Computed values

- TaV2Ni (space group Ama2, orthorhombic): DFT-r2SCAN D_calc 10.30 g/cm³, average nearest-neighbour interatomic distance 2.456 Å, lattice parameter a 4.747 Å, unit-cell parameter b 6.837 Å, c-axis length 6.787 Å, avg. distance from Ta to its 14 NNs 2.793 Å
- Ca3Cu7MgZn (space group R3m, rhombohedral): DFT-r2SCAN D_calc 5.383 g/cm³, average nearest-neighbour interatomic distance 2.675 Å, lattice parameter a 5.264 Å, c-axis length 25.25 Å, avg. distance from Zn to its 6 NNs 2.590 Å, avg. distance from Mg to its 6 NNs 2.624 Å
- Al2In2NPAs2 (space group Pmm2, orthorhombic): DFT-r2SCAN D_calc 4.725 g/cm³, average nearest-neighbour interatomic distance 2.270 Å, lattice parameter a 3.824 Å, unit-cell parameter b 7.997 Å, c-axis length 5.498 Å, average nearest-neighbor distance for indium atoms 2.232 Å
- Zn2Ga2N2SO (space group Pm, monoclinic): DFT-PBEsol D_calc 5.402 g/cm³, average nearest-neighbour interatomic distance 1.980 Å, lattice parameter a 5.522 Å, unit-cell parameter b 3.276 Å, c-axis length 5.885 Å, angle between the a and c axes of the conventional cell 91.47 deg
- BaScCuTe2Se (space group Cmc2_1, orthorhombic): DFT-r2SCAN D_calc 5.694 g/cm³, average nearest-neighbour interatomic distance 2.694 Å, lattice parameter a 4.227 Å, unit-cell parameter b 14.59 Å, c-axis length 10.97 Å, average nearest-neighbor distance for tellurium atoms 2.622 Å
- Tl2MnBr4Cl2 (space group I4/mmm, tetragonal): DFT-PBEsol D_calc 5.875 g/cm³, average nearest-neighbour interatomic distance 2.593 Å, lattice parameter a 7.099 Å, c-axis length 9.582 Å, average nearest-neighbor distance for bromine atoms 2.425 Å, average nearest-neighbor distance for chlorine atoms 2.232 Å
- La2Sc2HfZrPt4 (space group C222, orthorhombic): DFT-r2SCAN D_calc 10.23 g/cm³, average nearest-neighbour interatomic distance 2.837 Å, lattice parameter a 6.475 Å, unit-cell parameter b 10.98 Å, c-axis length 6.477 Å, avg. distance from Hf to its 4 NNs 2.677 Å
- W2OsTe4 (space group P-1, triclinic): DFT-HSE06 D_calc 9.885 g/cm³, average nearest-neighbour interatomic distance 2.670 Å, lattice parameter a 7.078 Å, unit-cell parameter b 7.080 Å, c-axis length 7.216 Å, avg. distance from W to its 9 NNs 2.739 Å
- Zr2VCoCu2 (space group C2/m, monoclinic): DFT-r2SCAN D_calc 7.792 g/cm³, average nearest-neighbour interatomic distance 2.596 Å, lattice parameter a 8.679 Å, unit-cell parameter b 5.109 Å, c-axis length 4.842 Å, angle between the a and c axes of the conventional cell 123.6 deg
- MgZnV2O6 (space group Amm2, orthorhombic): DFT-PBEsol D_calc 3.440 g/cm³, average nearest-neighbour interatomic distance 1.819 Å, lattice parameter a 5.204 Å, unit-cell parameter b 5.254 Å, c-axis length 10.15 Å, avg. distance from Mg to its 5 NNs 2.025 Å
- Te4O6ClF3 (space group P1, triclinic): HSE06+D3 D_calc 4.947 g/cm³, average nearest-neighbour interatomic distance 1.929 Å, lattice parameter a 5.222 Å, unit-cell parameter b 6.594 Å, c-axis length 7.237 Å, average nearest-neighbor distance for fluorine atoms 1.949 Å
- Ta2V4RhNi (space group Pm): DFT-r2SCAN D_calc 10.62 g/cm³, average nearest-neighbour interatomic distance 2.471 Å, lattice parameter a 4.851 Å, unit-cell parameter b 4.806 Å, c-axis length 4.878 Å, angle between the a and c axes of the conventional cell 90.29 deg
- Hf8Sb3As (space group Amm2, orthorhombic): DFT-r2SCAN D_calc 12.24 g/cm³, average nearest-neighbour interatomic distance 2.849 Å, lattice parameter a 5.750 Å, unit-cell parameter b 5.748 Å, c-axis length 15.34 Å, avg. distance from As to its 9 NNs 2.894 Å
- CuNi5In2 (space group Amm2, orthorhombic): DFT-r2SCAN D_calc 9.506 g/cm³, average nearest-neighbour interatomic distance 2.521 Å, lattice parameter a 4.209 Å, unit-cell parameter b 5.357 Å, c-axis length 9.089 Å, avg. distance from Cu to its 12 NNs 2.622 Å
- Be2Si2PSbAs2 (space group P1, triclinic): DFT-r2SCAN D_calc 3.978 g/cm³, average nearest-neighbour interatomic distance 2.257 Å, lattice parameter a 6.590 Å, unit-cell parameter b 6.609 Å, c-axis length 7.640 Å, avg. distance from Si to its 4 NNs 2.406 Å
- C16N8H48BrCl3 (space group P1, triclinic): DFT-r2SCAN D_calc 1.347 g/cm³, average nearest-neighbour interatomic distance 1.134 Å, lattice parameter a 5.882 Å, unit-cell parameter b 9.258 Å, c-axis length 12.39 Å, avg. distance from Br to its 3 NNs 2.375 Å
- GaScO3 (space group R3c, rhombohedral): DFT-r2SCAN D_calc 5.056 g/cm³, average nearest-neighbour interatomic distance 1.964 Å, lattice parameter a 5.182 Å, c-axis length 13.78 Å, avg. distance from Sc to its 6 NNs 2.123 Å
- Ta3AgAu (space group I4mm, tetragonal): DFT-r2SCAN D_calc 16.07 g/cm³, average nearest-neighbour interatomic distance 2.827 Å, avg. distance from Ag to its 14 NNs 3.027 Å, avg. distance from Au to its 14 NNs 3.023 Å
- Ba3SrS2H4 (space group Cm, monoclinic): DFT-r2SCAN D_calc 3.820 g/cm³, average nearest-neighbour interatomic distance 2.734 Å, lattice parameter a 16.38 Å, unit-cell parameter b 4.435 Å, c-axis length 7.686 Å, angle between the a and c axes of the conventional cell 117.9 deg
- V4Pd3AuNi16 (space group P-43m, cubic): DFT-r2SCAN D_calc 9.827 g/cm³, average nearest-neighbour interatomic distance 2.435 Å, lattice parameter a 6.545 Å, avg. distance from Pd to its 16 NNs 2.738 Å, avg. distance from Au to its 16 NNs 2.762 Å
- In2AlGa3N2As4 (space group P1, triclinic): DFT-PBEsol D_calc 5.572 g/cm³, average nearest-neighbour interatomic distance 2.163 Å, lattice parameter a 6.566 Å, unit-cell parameter b 6.566 Å, c-axis length 6.640 Å, average nearest-neighbor distance for aluminum atoms 1.872 Å
- Ca4CuAg3Te4F4 (space group I-42m): DFT-r2SCAN D_calc 5.768 g/cm³, average nearest-neighbour interatomic distance 2.596 Å, lattice parameter a 5.851 Å, c-axis length 19.07 Å, avg. distance from Cu to its 8 NNs 2.852 Å, avg. distance from Ag to its 8 NNs 2.893 Å
- Ni3AlAg2Cu9 (space group Cm, monoclinic): DFT-r2SCAN D_calc 8.967 g/cm³, average nearest-neighbour interatomic distance 2.503 Å, lattice parameter a 4.489 Å, unit-cell parameter b 7.782 Å, c-axis length 10.61 Å, angle between the a and c axes of the conventional cell 98.05 deg
- Fe5CoPd2Pt2 (space group Pmm2, orthorhombic): DFT-r2SCAN D_calc 11.65 g/cm³, average nearest-neighbour interatomic distance 2.591 Å, lattice parameter a 2.740 Å, unit-cell parameter b 3.584 Å, c-axis length 13.66 Å, avg. distance from Pt to its 12 NNs 2.685 Å
- Ag2GeS3 (space group P2_1/c, monoclinic): DFT-r2SCAN D_calc 4.802 g/cm³, average nearest-neighbour interatomic distance 2.318 Å, lattice parameter a 6.684 Å, unit-cell parameter b 6.716 Å, c-axis length 13.42 Å, angle between the a and c axes of the conventional cell 118.0 deg; vs measured: Ag2GeS3 (orthorhombic, Cmc21): density = 4.82 g/cm³ (experimental)
- AlB7Sb8 (space group Imm2, orthorhombic): DFT-HSE06 D_calc 5.500 g/cm³, average nearest-neighbour interatomic distance 2.284 Å, lattice parameter a 7.561 Å, unit-cell parameter b 9.201 Å, c-axis length 9.345 Å, avg. distance from Al to its 4 NNs 2.505 Å
- Nb2Pd2SiGe (space group Pmn2_1, orthorhombic): DFT-r2SCAN D_calc 8.935 g/cm³, average nearest-neighbour interatomic distance 2.522 Å, lattice parameter a 3.777 Å, unit-cell parameter b 6.518 Å, c-axis length 7.540 Å, avg. distance from Si to its 9 NNs 2.601 Å
- AuClF (space group C2/c, monoclinic): rVV10 D_calc 6.876 g/cm³, average nearest-neighbour interatomic distance 2.238 Å, avg. distance from F to its 2 NNs 2.133 Å, avg. distance from Cl to its 2 NNs 2.447 Å
- Nb2V2W3 (space group Cm, monoclinic): DFT-PBEsol D_calc 12.95 g/cm³, average nearest-neighbour interatomic distance 2.689 Å, avg. distance from V to its 8 NNs 2.718 Å, avg. distance from Nb to its 8 NNs 2.719 Å
- TiAlCoCu2 (space group Cmcm, orthorhombic): DFT-r2SCAN D_calc 6.906 g/cm³, average nearest-neighbour interatomic distance 2.510 Å, lattice parameter a 4.239 Å, unit-cell parameter b 13.96 Å, c-axis length 4.241 Å, avg. distance from Ti to its 14 NNs 2.713 Å
- IrRuPt8Ni2Si8 (space group Pm, monoclinic): DFT-r2SCAN D_calc 12.76 g/cm³, average nearest-neighbour interatomic distance 2.436 Å, lattice parameter a 6.293 Å, unit-cell parameter b 7.380 Å, c-axis length 6.361 Å, angle between the a and c axes of the conventional cell 104.7 deg
- Cu10AlZn3Ga2 (space group Amm2, orthorhombic): DFT-PBEsol D_calc 8.439 g/cm³, average nearest-neighbour interatomic distance 2.535 Å, lattice parameter a 5.396 Å, unit-cell parameter b 5.394 Å, c-axis length 13.49 Å, avg. distance from Zn to its 12 NNs 2.603 Å